When the (100) facet of ReTeSe (space group F-43m) is calculated with r2SCAN+rVV10, the electron work function is 4.73 eV. We ran r2SCAN on MgZr3Tc8 (space group P3m1) and found that its bulk modulus K is 216 GPa. We ran r2SCAN+rVV10 on the (001) facet of Hg2GeSe4 (space group I-4) and found that its surface energy per unit area is 0.38 J m⁻². We ran r2SCAN on BaLaSiN3 (space group Cmce) and found that its optical dielectric constant calculated with r2SCAN is 6.64. When Rh6VO4(PO4)5 (space group Amm2) is calculated with r2SCAN, the bulk modulus K is 133 GPa. When Zn4Ge3Se10 (space group I-42d) is calculated with HSE06, the calculated band gap is 2.12 eV. When baddeleyite-type scandium oxide fluoride is calculated with r2SCAN, the magnetization M is 0.00 Bohr magnetons per atom. We ran r2SCAN on Sc2Ta2C3N (space group I4/mmm) and found that its magnetization M is 0.00 Bohr magnetons per atom.